Calculated properties

Y2GeS [I41/amd, #141] was studied in r2SCAN, where its C11 equals 192 GPa, its C12 equals 25.3 GPa, its C13 equals 24.5 GPa, its C33 equals 177 GPa, its C44 equals 40.7 GPa and its C66 equals 45.9 GPa.

Li4SeS [P4/mmm, #123] was studied in r2SCAN, where its ratio of bulk modulus to shear modulus equals 1.22, its P-wave velocity VP equals 5.90 km s⁻¹, its transverse sound velocity equals 3.69 km s⁻¹, its average sound speed v_avg equals 4.07 km s⁻¹, its Debye temperature equals 475 K and its minimum lattice thermal conductivity κ_min equals 1.1 W/m·K.

Within r2SCAN, SrMg2Pd2 [I4/mmm] is found to have a spectral width of the indefinite-permittivity range of 0.00 eV and an absorptive part ε2 of the interband dielectric function averaged from 800 to 2500 nm of 28.

TaFePt6 [P4/mmm, #123] was studied in r2SCAN, where its total magnetic moment per atom equals 0.00 Bohr magnetons per atom.

Within r2SCAN, Ca2Au6In [P-3m1, #164] is found to have a 450 nm reflectance of 66 %, a 550 nm reflectance of 73 %, a 633 nm reflectance of 74 % and a 650 nm reflectance of 74 %.

Ba3Ru2IrO9 [R-3m, #166] was studied in r2SCAN, where its average Bader volume per Ba atom equals 22.3 Å^3, its average Bader volume per Ru atom equals 10.2 Å^3, its average Bader volume per Ir atom equals 11.9 Å^3 and its average Bader volume per O atom equals 12.2 Å^3.

Within r2SCAN+rVV10, BaPt2BiSb [P21/m, #11] is found to have a main component Vzz of the EFG tensor at Ba of -4.65 ×10²¹ V/m², an asymmetry parameter of the electric field gradient at Ba of 0.73, an absolute value of the nuclear quadrupole coupling constant of barium of 26.5 MHz, a highest pure quadrupole resonance frequency of barium of 14.4 MHz, a main component Vzz of the EFG tensor at Bi of 12.7 ×10²¹ V/m² and an asymmetry parameter of the electric field gradient at Bi of 0.10.

Sr3Ag7Sb4 [C2/m, #12] was studied in r2SCAN, where its electron occupation of the 4d subshell per silver atom equals 9.9, its barycentre of the filled part of the Ag 4d band referenced to the Fermi energy equals -4.96 eV, its electron occupation of the 5s subshell per antimony atom equals 1.8, its barycentre of the filled part of the Sb 5s band referenced to the Fermi energy equals -9.54 eV, its electron occupation of the 5p subshell per antimony atom equals 4.4 and its barycentre of the filled part of the Sb 5p band referenced to the Fermi energy equals -2.63 eV.